Simulation summary

We ran r²SCAN on CaSnC2O6 in R-3, rhombohedral and found that its calculated band gap is 3.94 eV.
When Mn3SeO8 in P2 is calculated with PBEsol (remark: not the ground state), the formation enthalpy is -1.44 eV atom⁻¹.
We ran PBEsol on InGa6P7 in I-4m2, tetragonal and found that its volume per atom is 20.8 Å^3/atom.
We ran r²SCAN on Ga3B3As4Sb2 in P3m1, trigonal ((0001) in-plane biaxial strain of -3.6%) and found that its volume per atom is 18.8 Å^3/atom.
We ran PET-OMat-S (machine-learned potential) on Pt3C in P6322, hexagonal and found that its bulk modulus K is 234 GPa.
When a sheet of SnZnSe2 (+1.2% biaxial strain in its plane) is calculated with r²SCAN, the average nearest-neighbor distance is 2.568 Å, the vertical distance between the top and bottom atoms is 4.830 Å, the shortest Se–neighbor distance in the first coordination shell is 2.388 Å and the maximum distance from Se to its first-shell neighbors is 2.748 Å.
When Hf3VCo2Ge3 in Amm2, orthorhombic is calculated with PBEsol (remark: without LO-TO splitting), the highest-frequency Γ mode without LO–TO splitting is 313 1/cm.
We ran PBEsol on BaMg2Hg3O6 in C2/m, monoclinic and found that its mean distance d_avg of the 6 nearest atoms from the Ba site is 2.629 Å.
When CrIr2Ni in I-4m2 is calculated with PBEsol, the DOS within ~0.4 eV of E_F is 1.238 states/eV per atom and the largest single-site spin moment (m_max) is 1.499 μ_B.
When Ba2UCdO6 in Fm-3m, cubic is calculated with SCAN+rVV10, the formation enthalpy is -3.04 eV atom⁻¹.
We ran r²SCAN on VMo3 in Fm-3m, cubic (at 5 gigapascals) and found that its volume per atom is 14.7 Å^3/atom.
We ran rev-vdW-DF2 on CaAg2C2O6 in P-3, trigonal and found that its formation enthalpy is -1.51 eV atom⁻¹.
We ran PBEsol on CsTaBr6 in C2/m and found that its bulk modulus K is 7 GPa.
When LaCoSb in I41md is calculated with r2SCAN+rVV10, the volume per atom is 23.4 Å^3/atom.
We ran LDA on L12 LaPd3 and found that its DOS within ~0.4 eV of E_F is 0.307 states/eV per atom.
We ran PET-OMat-S (machine-learned potential) on Sc3Pb7 in Cmmm, orthorhombic and found that its volume per atom is 27.3 Å^3/atom.